Relaxed structures from a DFT study of Al substituting for Si at the coincidence interface of tetragonal MoSi2(110) with Si-terminated 3C-SiC(111)

They can include metastable forms and reference structures, such as a clean host or a free molecule. Learned potentials proposed many of the starting structures, and made any amorphous part.

A periodic cell (AlC36Mo24Si83), relaxed in r2SCAN with the first 30 atoms held:
144
Lattice="9.0347 0 0 4.4959 7.8367 0 -0.4958 0.0552 24.0466" pbc="T T T"
Si 1.462 2.623 20.817
Si 4.448 2.596 20.824
Si 2.939 5.212 20.77
Si 4.48 7.847 20.835
Si 7.48 7.832 20.814
Si 10.461 7.825 20.773
Si 7.458 2.603 20.939
Si 5.952 5.205 20.933
Si 8.965 5.215 20.911
C 11.989 6.964 21.324
C 2.941 1.724 21.387
C 5.919 1.68 21.503
C 4.384 4.33 21.497
C 7.455 4.339 21.492
C 10.521 4.354 21.494
C 8.992 6.992 21.493
C 9.02 1.738 21.565
C 5.98 6.989 21.563
Si 11.907 6.914 23.203
Si 2.877 1.684 23.277
Si 9.576 2.962 23.502
Mo 2.838 4.301 23.549
Si 7.32 6.858 23.499
Mo 5.127 0.347 23.55
Mo 0.604 0.367 23.583
Si 7.329 1.659 23.645
Si 5.136 2.99 23.623
Si 5.071 5.556 23.643
Mo 7.377 4.29 23.733
Si 9.638 5.598 23.667
Si 2.207 0.951 1.708
Si 2.234 3.57 1.74
Si 4.483 7.502 1.713
Si 8.988 7.508 1.738
Si 6.726 0.93 1.774
Mo 4.471 2.263 1.776
Mo 8.997 2.267 1.81
Si 6.738 3.575 1.831
Si 4.437 4.881 1.773
Si 8.989 4.879 1.827
Mo 6.727 6.186 1.809
Mo 11.25 6.188 1.805
Mo 1.095 0.305 4.042
Mo 5.613 0.305 4.036
Si 3.356 1.615 4.015
Si 7.882 1.618 4.036
Si 5.59 2.909 4.031
Si 10.116 2.914 4.041
Mo 3.341 4.223 4.039
Si 5.608 5.536 4.034
Si 10.135 5.54 4.034
Si 7.847 6.832 4.037
Si 12.364 6.832 4.04
Mo 7.864 4.225 4.063
Mo 4.501 2.274 6.244
Si 2.196 0.943 6.286
Si 6.742 0.955 6.296
Mo 8.994 2.266 6.306
Si 2.231 3.56 6.325
Si 6.749 3.578 6.316
Si 4.46 4.871 6.302
Si 8.986 4.87 6.326
Mo 6.727 6.175 6.3
Mo 11.239 6.181 6.283
Si 4.469 7.488 6.305
Si 8.985 7.506 6.306
Mo 5.657 0.287 8.518
Al 3.325 1.597 8.491
Si 5.592 2.91 8.547
Mo 3.33 4.258 8.533
Mo 1.052 0.283 8.576
Si 7.886 1.616 8.587
Si 10.095 2.89 8.647
Mo 7.873 4.213 8.611
Si 5.606 5.533 8.577
Si 10.128 5.53 8.615
Si 7.842 6.822 8.567
Si 12.362 6.823 8.588
Mo 4.493 2.291 10.658
Si 8.991 7.534 10.733
Si 2.264 0.938 10.752
Si 6.687 0.942 10.762
Si 4.472 4.87 10.762
Mo 6.718 6.189 10.797
Mo 11.253 6.181 10.764
Si 2.281 3.554 10.865
Si 6.697 3.57 10.888
Si 4.475 7.432 10.904
Mo 9.011 2.217 10.967
Si 8.999 4.913 10.978
Si 4.463 2.587 13.135
Si 2.916 5.245 13.195
Si 6.016 5.27 13.222
Si 7.401 7.756 13.199
Si 10.492 7.795 13.196
Si 1.431 2.637 13.255
Si 7.488 2.667 13.28
Si 8.97 5.182 13.299
Si 4.459 7.847 13.323
C 2.94 1.706 13.813
C 5.989 1.725 13.841
C 4.466 4.357 13.807
C 8.961 6.955 13.847
C 8.977 1.759 13.926
C 10.49 4.351 13.938
C 11.988 6.973 13.922
C 7.465 4.367 13.976
C 5.931 6.973 13.981
Si 2.95 1.726 15.726
Si 4.464 4.354 15.734
Si 5.981 1.737 15.756
Si 8.981 1.751 15.829
Si 10.482 4.344 15.8
Si 7.464 4.353 15.828
Si 5.949 6.966 15.834
Si 8.961 6.961 15.763
Si 11.984 6.965 15.807
C 1.46 0.879 16.432
C 4.461 0.869 16.377
C 7.478 0.873 16.435
C 2.963 3.464 16.383
C 5.957 3.475 16.428
C 4.449 6.08 16.436
C 10.465 6.091 16.41
C 8.972 3.486 16.465
C 7.465 6.093 16.453
Si 1.461 0.874 18.309
Si 4.463 0.866 18.274
Si 7.48 0.869 18.321
Si 2.957 3.471 18.277
Si 5.962 3.476 18.335
Si 4.452 6.085 18.316
Si 7.46 6.079 18.343
Si 10.463 6.086 18.295
Si 8.961 3.481 18.353
C 1.444 2.614 18.941
C 4.457 2.6 18.936
C 2.938 5.21 18.898
C 4.463 7.838 18.946
C 7.459 7.824 18.936
C 10.46 7.83 18.9
C 7.464 2.59 19.007
C 5.942 5.22 19
C 8.975 5.223 18.994

A slab (AlC36Mo24Si83, net moment 8.6 μB), relaxed in r2SCAN with the first 30 atoms held:
144
Lattice="9.0347 0 0 4.4959 7.8367 0 0 0 34.61" pbc="T T F"
Si 11.976 5.209 14.015
Si 10.463 7.821 14.015
Si 9.02 0.008 14.079
Si 4.449 2.593 14.068
Si 10.499 2.619 14.06
Si 7.482 7.828 14.06
Si 7.46 2.6 14.18
Si 5.953 5.201 14.18
Si 8.967 5.21 14.155
C 2.943 1.721 14.632
C 11.991 6.961 14.568
C 5.921 1.676 14.744
C 4.386 4.327 14.744
C 7.457 4.336 14.736
C 10.523 4.35 14.737
C 8.995 6.988 14.737
C 9.022 1.736 14.808
C 5.981 6.987 14.808
Si 11.908 6.913 16.448
Si 2.877 1.683 16.521
Si 9.576 2.962 16.745
Si 7.32 6.857 16.745
Mo 5.128 0.347 16.794
Mo 0.604 0.366 16.828
Mo 2.838 4.3 16.794
Si 7.329 1.659 16.888
Si 5.136 2.991 16.867
Si 5.072 5.556 16.888
Si 9.637 5.598 16.912
Mo 7.377 4.289 16.978
Si 4.469 2.605 6.505
Si 7.475 2.604 6.509
Si 10.484 2.603 6.497
Si 5.964 5.213 6.509
Si 8.971 5.212 6.506
Si 11.987 5.212 6.515
Si 7.46 7.823 6.497
Si 10.472 7.828 6.515
Si 13.486 7.827 6.512
C 2.959 1.73 7.111
C 5.972 1.733 7.138
C 8.983 1.733 7.132
C 4.46 4.343 7.138
C 7.468 4.342 7.14
C 10.478 4.34 7.128
C 5.958 6.954 7.132
C 8.964 6.954 7.128
C 11.98 6.955 7.132
Si 2.958 1.73 9.01
Si 5.972 1.734 9.038
Si 8.982 1.734 9.032
Si 4.461 4.343 9.038
Si 7.467 4.341 9.039
Si 10.474 4.339 9.028
Si 5.959 6.953 9.032
Si 8.961 6.951 9.028
Si 11.979 6.955 9.033
C 4.46 0.86 9.647
C 2.951 3.466 9.647
C 10.468 6.08 9.649
C 1.459 0.862 9.651
C 7.481 0.861 9.663
C 5.968 3.473 9.685
C 8.969 3.472 9.678
C 4.455 6.086 9.663
C 7.46 6.077 9.678
Si 1.461 0.863 11.542
Si 4.463 0.858 11.535
Si 2.951 3.469 11.535
Si 10.466 6.078 11.539
Si 7.483 0.861 11.558
Si 5.969 3.474 11.591
Si 8.961 3.473 11.582
Si 4.456 6.087 11.558
Si 7.458 6.069 11.582
C 11.978 5.209 12.14
C 10.464 7.822 12.14
C 4.457 2.598 12.178
C 7.468 2.582 12.242
C 10.475 2.604 12.176
C 5.941 5.217 12.242
C 8.975 5.215 12.227
C 7.457 7.815 12.176
C 13.499 7.835 12.183
Si 1.71 1.007 18.999
Si 10.774 3.626 19.028
Si 8.492 7.565 19.028
Si 13.022 7.559 19.004
Si 6.228 0.986 19.063
Mo 3.975 2.319 19.074
Mo 8.501 2.323 19.103
Si 6.241 3.631 19.121
Si 3.939 4.936 19.064
Si 8.491 4.934 19.118
Mo 6.23 6.242 19.103
Mo 10.752 6.244 19.101
Mo 0.6 0.363 21.339
Mo 5.114 0.365 21.337
Si 2.861 1.675 21.315
Si 7.384 1.674 21.323
Si 5.088 2.964 21.325
Si 9.621 2.969 21.327
Mo 2.847 4.279 21.338
Si 5.11 5.595 21.324
Si 9.641 5.599 21.321
Si 7.346 6.891 21.325
Si 11.87 6.891 21.33
Mo 7.364 4.282 21.36
Si 1.718 1.013 23.584
Si 6.238 1.013 23.583
Mo 3.98 2.322 23.594
Mo 8.5 2.323 23.592
Si 6.238 3.629 23.601
Si 10.765 3.634 23.602
Si 3.967 4.931 23.595
Si 8.488 4.931 23.595
Mo 6.226 6.24 23.598
Mo 10.75 6.242 23.595
Si 8.492 7.552 23.583
Si 13.008 7.551 23.594
Mo 0.595 0.365 25.839
Mo 5.12 0.365 25.813
Mo 2.831 4.273 25.835
Mo 7.363 4.278 25.84
Si 2.87 1.675 25.872
Si 7.386 1.678 25.859
Si 5.083 2.974 25.899
Si 9.615 2.969 25.873
Si 5.119 5.598 25.898
Si 9.634 5.6 25.874
Si 7.341 6.885 25.853
Si 11.861 6.874 25.899
Mo 8.504 2.325 28.026
Mo 6.285 6.273 28.045
Si 8.503 7.558 28.03
Si 1.69 1.022 28.086
Si 6.242 1.016 28.072
Mo 3.988 2.251 28.058
Si 6.266 3.657 28.127
Si 10.806 3.659 28.132
Si 8.479 4.9 28.087
Mo 10.688 6.283 28.059
Si 13.041 7.559 28.127
Al 3.971 4.933 28.224

A slab (AlC36Mo24Si83, net moment 5.7 μB), relaxed in r2SCAN with the first 30 atoms held:
144
Lattice="9.0347 0 0 4.4959 7.8367 0 0 0 34.61" pbc="T T F"
Si 11.976 5.209 14.015
Si 10.463 7.821 14.015
Si 9.02 0.008 14.079
Si 4.449 2.593 14.068
Si 10.499 2.619 14.06
Si 7.482 7.828 14.06
Si 7.46 2.6 14.18
Si 5.953 5.201 14.18
Si 8.967 5.21 14.155
C 2.943 1.721 14.632
C 11.991 6.961 14.568
C 5.921 1.676 14.744
C 4.386 4.327 14.744
C 7.457 4.336 14.736
C 10.523 4.35 14.737
C 8.995 6.988 14.737
C 9.022 1.736 14.808
C 5.981 6.987 14.808
Si 11.908 6.913 16.448
Si 2.877 1.683 16.521
Si 9.576 2.962 16.745
Si 7.32 6.857 16.745
Mo 5.128 0.347 16.794
Mo 0.604 0.366 16.828
Mo 2.838 4.3 16.794
Si 7.329 1.659 16.888
Si 5.136 2.991 16.867
Si 5.072 5.556 16.888
Si 9.637 5.598 16.912
Mo 7.377 4.289 16.978
Al 4.463 4.347 4.781
Si 4.468 2.619 6.491
Si 7.473 2.606 6.509
Si 10.488 2.605 6.496
Si 5.953 5.208 6.497
Si 8.972 5.21 6.512
Si 12 5.205 6.499
Si 7.459 7.825 6.504
Si 10.474 7.829 6.52
Si 13.487 7.824 6.511
C 2.962 1.732 7.107
C 5.97 1.734 7.129
C 8.984 1.733 7.123
C 7.467 4.345 7.133
C 10.482 4.342 7.122
C 5.96 6.952 7.127
C 8.965 6.954 7.125
C 11.98 6.952 7.125
C 4.461 4.343 7.221
Si 2.959 1.733 9.007
Si 5.972 1.736 9.033
Si 8.983 1.734 9.029
Si 7.465 4.341 9.036
Si 10.477 4.338 9.024
Si 5.958 6.952 9.029
Si 8.962 6.952 9.03
Si 11.981 6.953 9.029
Si 4.462 4.343 9.065
C 1.46 0.862 9.648
C 4.461 0.861 9.645
C 10.469 6.08 9.648
C 7.481 0.861 9.659
C 2.947 3.464 9.658
C 5.972 3.471 9.695
C 8.97 3.473 9.673
C 4.455 6.091 9.674
C 7.46 6.078 9.676
Si 1.46 0.863 11.54
Si 4.463 0.859 11.534
Si 2.948 3.468 11.539
Si 10.466 6.078 11.538
Si 7.483 0.861 11.555
Si 5.972 3.473 11.594
Si 8.961 3.473 11.58
Si 4.456 6.091 11.562
Si 7.457 6.069 11.581
C 11.978 5.209 12.142
C 10.465 7.823 12.139
C 9.003 0 12.186
C 4.457 2.598 12.18
C 7.47 2.581 12.245
C 10.473 2.604 12.179
C 5.942 5.218 12.245
C 8.975 5.215 12.226
C 7.457 7.815 12.176
Si 1.709 1.006 19.001
Si 10.772 3.625 19.028
Si 8.49 7.564 19.029
Si 13.021 7.557 19.004
Si 6.227 0.985 19.064
Mo 3.974 2.317 19.071
Mo 8.498 2.321 19.101
Si 6.239 3.629 19.122
Si 3.939 4.936 19.064
Si 8.49 4.933 19.119
Mo 6.229 6.241 19.102
Mo 10.751 6.243 19.099
Mo 0.598 0.36 21.336
Mo 5.111 0.362 21.336
Si 2.858 1.672 21.315
Si 7.38 1.671 21.323
Si 5.086 2.962 21.327
Si 9.619 2.967 21.327
Mo 2.844 4.277 21.333
Si 5.109 5.594 21.324
Si 9.638 5.597 21.322
Si 7.344 6.889 21.33
Si 11.868 6.889 21.332
Mo 7.361 4.281 21.358
Si 1.718 1.009 23.583
Si 6.232 1.009 23.591
Mo 3.981 2.313 23.586
Mo 8.492 2.317 23.579
Si 6.231 3.626 23.606
Si 10.764 3.633 23.608
Si 3.964 4.928 23.585
Si 8.486 4.932 23.594
Mo 6.221 6.236 23.6
Mo 10.742 6.246 23.587
Si 8.487 7.548 23.597
Si 13.003 7.545 23.599
Mo 0.595 0.368 25.824
Mo 5.11 0.359 25.837
Si 9.617 2.969 25.844
Mo 2.819 4.264 25.793
Mo 7.367 4.274 25.825
Si 2.869 1.675 25.88
Si 7.371 1.668 25.851
Si 5.075 2.995 25.908
Si 5.093 5.582 25.915
Si 9.634 5.597 25.882
Si 7.327 6.875 25.882
Si 11.877 6.854 25.908
Mo 8.514 2.33 27.982
Si 10.768 3.635 28.043
Mo 6.212 6.23 28.044
Si 1.689 1.017 28.084
Si 6.265 1.028 28.083
Mo 3.999 2.305 28.054
Si 6.288 3.608 28.12
Si 8.475 4.9 28.084
Mo 10.742 6.264 28.055
Si 8.488 7.548 28.069
Si 13.011 7.601 28.12

A slab (AlC36Mo24Si83, net moment 8.6 μB), relaxed in r2SCAN with the first 30 atoms held:
144
Lattice="9.0347 0 0 4.4959 7.8367 0 0 0 34.61" pbc="T T F"
Si 11.976 5.209 14.015
Si 10.463 7.821 14.015
Si 9.02 0.008 14.079
Si 4.449 2.593 14.068
Si 10.499 2.619 14.06
Si 7.482 7.828 14.06
Si 7.46 2.6 14.18
Si 5.953 5.201 14.18
Si 8.967 5.21 14.155
C 2.943 1.721 14.632
C 11.991 6.961 14.568
C 5.921 1.676 14.744
C 4.386 4.327 14.744
C 7.457 4.336 14.736
C 10.523 4.35 14.737
C 8.995 6.988 14.737
C 9.022 1.736 14.808
C 5.981 6.987 14.808
Si 11.908 6.913 16.448
Si 2.877 1.683 16.521
Si 9.576 2.962 16.745
Si 7.32 6.857 16.745
Mo 5.128 0.347 16.794
Mo 0.604 0.366 16.828
Mo 2.838 4.3 16.794
Si 7.329 1.659 16.888
Si 5.136 2.991 16.867
Si 5.072 5.556 16.888
Si 9.637 5.598 16.912
Mo 7.377 4.289 16.978
Si 4.469 2.605 6.506
Si 7.475 2.604 6.51
Si 10.484 2.603 6.498
Si 5.964 5.213 6.51
Si 8.97 5.212 6.507
Si 11.987 5.212 6.515
Si 7.46 7.823 6.498
Si 10.472 7.828 6.515
Si 13.486 7.827 6.512
C 2.959 1.731 7.111
C 5.972 1.733 7.138
C 8.983 1.733 7.133
C 4.46 4.343 7.138
C 7.468 4.342 7.14
C 10.478 4.34 7.129
C 5.958 6.955 7.133
C 8.964 6.954 7.129
C 11.98 6.955 7.133
Si 2.958 1.73 9.01
Si 5.972 1.734 9.038
Si 8.982 1.734 9.032
Si 4.461 4.342 9.038
Si 7.467 4.341 9.04
Si 10.474 4.338 9.029
Si 5.959 6.953 9.032
Si 8.961 6.951 9.029
Si 11.979 6.955 9.033
C 4.46 0.86 9.647
C 2.951 3.466 9.647
C 10.468 6.08 9.65
C 1.459 0.862 9.651
C 7.481 0.861 9.664
C 5.968 3.473 9.685
C 8.969 3.472 9.678
C 4.455 6.086 9.664
C 7.46 6.077 9.678
Si 1.461 0.863 11.542
Si 4.463 0.858 11.535
Si 2.951 3.469 11.535
Si 10.465 6.078 11.539
Si 7.483 0.861 11.558
Si 5.969 3.474 11.591
Si 8.961 3.473 11.583
Si 4.456 6.087 11.558
Si 7.457 6.069 11.582
C 11.978 5.209 12.14
C 10.464 7.822 12.14
C 4.457 2.598 12.178
C 7.468 2.582 12.243
C 10.475 2.604 12.176
C 5.941 5.217 12.243
C 8.975 5.214 12.227
C 7.457 7.815 12.176
C 13.499 7.835 12.183
Si 1.711 1.007 18.999
Si 10.774 3.626 19.03
Si 8.493 7.566 19.029
Si 13.023 7.559 19.005
Si 6.229 0.986 19.065
Mo 3.976 2.319 19.071
Mo 8.502 2.323 19.102
Si 6.242 3.632 19.122
Si 3.941 4.937 19.065
Si 8.493 4.935 19.118
Mo 6.231 6.243 19.102
Mo 10.754 6.245 19.098
Mo 0.602 0.365 21.338
Mo 5.117 0.363 21.335
Si 2.862 1.674 21.313
Si 7.385 1.675 21.323
Si 5.091 2.965 21.327
Si 9.622 2.971 21.329
Mo 2.847 4.282 21.335
Si 5.114 5.596 21.323
Si 9.641 5.6 21.322
Si 7.351 6.892 21.329
Si 11.871 6.892 21.33
Mo 7.367 4.283 21.355
Si 1.716 1.01 23.592
Si 6.242 1.013 23.587
Mo 4 2.333 23.564
Mo 8.498 2.326 23.593
Si 6.242 3.631 23.597
Si 10.773 3.622 23.606
Si 3.971 4.934 23.587
Si 8.492 4.935 23.594
Mo 6.232 6.238 23.593
Mo 10.748 6.241 23.59
Si 8.489 7.566 23.606
Si 13.011 7.552 23.592
Mo 5.153 0.349 25.845
Mo 2.853 4.32 25.845
Mo 7.362 4.28 25.844
Mo 0.573 0.348 25.852
Al 2.854 1.669 25.874
Si 7.384 1.681 25.875
Si 5.071 2.953 25.885
Si 9.606 2.961 25.872
Si 5.119 5.593 25.875
Si 9.637 5.598 25.878
Si 7.334 6.883 25.872
Si 11.858 6.884 25.877
Mo 8.496 2.329 28.049
Mo 6.234 6.236 28.049
Si 1.697 0.999 28.113
Si 6.233 0.992 28.103
Mo 4.019 2.344 28.113
Si 6.268 3.646 28.104
Si 10.803 3.624 28.081
Si 3.948 4.937 28.103
Si 8.467 4.92 28.108
Mo 10.741 6.237 28.057
Si 8.505 7.591 28.08
Si 13.029 7.563 28.112
